Computed values

BaHfO2(11-20) slab [#160], 5.5 Å thick film; PBE; electron affinity 2.18 eV
InAlSeTe [#156], nanosheet, N = 3 layers; optB88-vdW (remark: doubtful); electron affinity 5.14 eV
Li2AgCd [F-43m], (100) surface, 4.6 Å film; rev-vdW-DF2; WF 3.63 eV
Be2Zn4S3Se3 [#8]; PET-OMat-S (machine-learned potential); bulk modulus B0 67 GPa